DFT results

According to DFT-r2SCAN, Y2Rh3Ga9 [Cmcm] has a shear modulus of 72 GPa and a Young's modulus of 181 GPa.

At the Meep, on r2SCAN+rVV10 with the gap of HSE06 level, Sc2GeO5 [C2/c] shows a wire-grid extinction ratio at 193 nm of 3.7 dB and a wire-grid transmittance at 193 nm of 72 %.

At the DFT-r2SCAN level, Hf3PtN [Pnma] shows a shear modulus of 74 GPa and a Young's modulus of 197 GPa.

According to DFT-HSE06, ZrSn7O16 [#71] (remark: without LO-TO splitting) has a highest zone-center phonon frequency of 782 cm-1.

At the DFT-r2SCAN level, Li5Ag [#12] shows a bulk modulus of 21 GPa.

At the DFT-r2SCAN level, Pr2Au3In5 [Cmc21] shows a bulk modulus of 81 GPa.

At the HSE06, of the electrons alone, at long wavelengths level, TiSnO4 [#65] shows a birefringence of 0.244 and a refractive index of 2.182.

According to r2SCANh, of the electrons alone, at long wavelengths, CaZrN2 [#166] has a birefringence of 0.288 and a refractive index of 2.790.

At the Meep, on r2SCAN with the gap of HSE06 level, Ba3DyRuIrO9 [P63mc] shows a wire-grid extinction ratio at 365 nm of 5.9 dB and a wire-grid transmittance at 365 nm of 72 %.

According to Meep, on r2SCAN, Ti2Ni2In [#136] has a wire-grid extinction ratio at 365 nm of 31.1 dB and a wire-grid transmittance at 365 nm of 66 %.

According to DFT-r2SCAN, the (0001) surface of V5Ga2C3 [R-3m] has a surface energy of 2.40 J/m2.

According to DFT-r2SCAN, SrIrP [#198] has a density of 8.10 g/cm³, an energy above competing phases of -138 meV/atom, a cohesive energy of 5.23 eV/atom and a states at Fermi level of 0.209 per eV per atom.

According to DFT-r2SCAN, Ba3Ag3Au2 [P-62m] has a density of 7.32 g/cm³, an energy above competing phases of 40 meV/atom, a cohesive energy of 3.18 eV/atom and a states at Fermi level of 0.28 per eV per atom.

According to r2SCAN+rVV10, TlIn2GaSe4 [#23] has a volume of 26.6 Å³/atom.

At the r2SCAN, from the elastic constants level, titanium orthosilicate [#65] shows a longitudinal sound speed of a polycrystal of 10.65 km/s, a shear sound speed of a polycrystal of 6.15 km/s and a Debye temperature from the elastic constants of 951 K.

At the DFT-r2SCAN level, Ca3RhGa3 [#12] shows a shear modulus of 24 GPa and a Young's modulus of 61 GPa.